Calculated properties

Compound	Symmetry	System	Theory	Remark	Result
molybdenum silicide MoSi₂	I4/mmm	stacking fault in the (110) plane, with a shift of 1/4[1-11]	DFT (r2SCAN)	this method missed its lab check	fault energy per unit area 323 mJ/m²
cadmium sulfide CdS	P6₃mc	I1 stacking fault on (0001), under 2% tensile biaxial strain in the plane	LDA on r²SCAN geometries	not checked against measurements	fault energy per unit area 4.3 mJ/m²
titanium carbide TiC	Fm3̄m	(111) CTB centred on a cation layer	LDA on r²SCAN geometries	not checked against measurements	fault energy per unit area 912 mJ/m²
SiC	P6₃mc	(0001) 1SSF(3,1), 4H polytype, Zhdanov numbers counted towards the Si face, under 2% tensile biaxial strain in the plane	DFT (r2SCAN)	not checked against measurements	fault energy per unit area 14.0 mJ/m²
Si	P63/mmc	I3 (T2) stacking fault on (0001)	LDA on r²SCAN geometries	not checked against measurements	fault energy per unit area -74.5 mJ/m²
Ti-Al compound TiAl	P4/mmm	coherent twin boundary with (111) as the twin plane	RPBE on r²SCAN geometries	not checked against measurements	fault energy per unit area 75.3 mJ/m²
zinc telluride ZnTe	F4̄3m	extrinsic-type stacking fault on the (111) plane	DFT (r2SCAN)	not checked against measurements	fault energy per unit area 22.1 mJ/m²; unrelaxed fault energy 22.8 mJ/m²
CdTe	F-43m	coherent twin boundary on (111), a rotation twin, under 2% compressive biaxial strain in the plane	DFT (r2SCAN)	not checked against measurements	fault energy per unit area 3.4 mJ/m²